Task: estimate the r²SCAN+rVV10 result for the (100) face of NaSn3Se4 (#139).
Answer: electron work function 4.6 eV

Q: What does r²SCAN give for the (151) surface of FePt5 (Cmmm)?
A: The electron work function is 5.3 eV.

Task: estimate the r²SCAN result for the (100) surface of MgAg6Sn (Pmm2).
Answer: electron work function 4.3 eV

Task: estimate the r²SCAN result for the (01-13) face of Fe3Co4Ge2 (#164).
Answer: electron work function 4.7 eV